Calculated properties

With HSE06, we obtain for ordered AlAs₀.₈Sb₀.₂ in Imm2 (+3.6% biaxial strain in the (001) plane) a calculated band gap of 1.60 eV.
Calculations on NpGa₃ in P4/mmm (+1.5% uniaxial strain along [110]) with PET-OMat-S (machine-learned potential) (remark: not the ground state) yield a volume of 19.6 Å³ per atom.
With PBEsol, we obtain for Ba₂ScNbO₆ in Amm2 (-4.5% biaxial strain in the (010) plane, other dimensions held) a calculated band gap of 0.74 eV.
Calculations on ordered Zr₀.₇₅Hf₀.₂₅O₂ in Pmm2 (+1.5% shear strain between [100] and [010]) with PBEsol yield a lowest optical phonon at the zone centre (negative if imaginary) of 86.05 cm⁻¹, a mean electronic relative permittivity of 5.482 and a long-wavelength refractive index (mean over directions) of 2.341.
With rVV10, we obtain for As₂O₃ in R3m (-2% uniaxial strain along [1-100]) (remark: doubtful: it relaxed to a cell whose proportions differ from the given one's by over 8%) an electron effective mass of 0.43 electron masses.
Calculations on Hf₂Ni₂GaBi in P-4m2 (on the lattice of Hf2Pt2GaBi) with PBEsol yield a bulk modulus of 67 GPa.
Calculations on Fe₂Ru₉Cu in P4/mmm with PBEsol yield a density of 11.78 g/cm³, a mean distance to the nearest neighbour of 2.585 Å, a lattice constant a of 3.705 Å, a lattice constant c of 11.14 Å and a mean distance from the Ru site to its 12 nearest neighbours of 2.622 Å.
With r2SCAN, we obtain for Ge₂Si₂C in Imm2 (-3.6% biaxial strain in the (100) plane) a lattice constant a of 3.689 Å, a lattice constant b of 3.504 Å, a lattice constant c of 24.99 Å, a density of 4.389 g/cm³, a mean distance to the nearest neighbour of 2.135 Å and a shortest distance from Si to its first shell of neighbours of 2.029 Å.
With HSE06, we obtain for TaTi₃V₆W₂ in R3m a calculated band gap of 0.00 eV.
Calculations on Zr₃RuZn₂ in P4/mmm with PBEsol (remark: doubtful: the average over energy may be far from the value at the Fermi level itself, and can even change the other way) yield a density of states within about 0.4 eV of the Fermi level of 0.545 states/eV per atom.
With r2SCAN, we obtain for HgSnSTe in P4/mmm (on the lattice of PbSnSTe) a mean distance to the nearest neighbour of 3.093 Å and a mean distance from the Hg site to its 6 nearest neighbours of 3.103 Å.
Calculations on TaNb₂MoCo₈ in P3m1 (at 10 GPa) with r2SCAN (remark: doubtful) yield a largest spin moment on one atom of 1.689 μB.